Calculated properties

* C9H6FNO3S (P-1): HSE06 calculated band gap 4.0 eV
* BaAuAl6 (P4/mmm): r2SCAN calculated band gap 0.0 eV
* C30H28CuN8O6S2 (P-1): HSE06 calculated band gap 2.7 eV
* La2Pt2O5 (P4_2/m): GW (G0W0 from r2SCAN) calculated band gap 3.3 eV
* YScPt6 (P4/mmm): r2SCAN calculated band gap 0.0 eV
* C3H10BaNO9P3 (P-1): r2SCAN+rVV10 calculated band gap 6.4 eV
* CaAtCl (C2/m): r2SCAN+rVV10 calculated band gap 4.0 eV
* Rb3Ca2PbBr9 (P-3m1): HSE06 calculated band gap 4.8 eV
* FeSeS (Pmn21): HSE06 calculated band gap 1.9 eV
* Nd2MgGe2 (P4/mbm): r2SCAN (remark: 4f levels left out) calculated band gap 0.0 eV
* SrHfO3 (P4mm): HSE06 calculated band gap 5.4 eV; vs lab value: SrHfO3 (cubic perovskite, Pm-3m): band gap = 6.1 eV
* Na2PuCuSb2 (Pmc2_1): HSE06 calculated band gap 0.0 eV